DFT results

Task: estimate the HSE06 result for trigonal BaOs2O6 [P-31m, #162].
Answer: magnetization M 0.00 μB per atom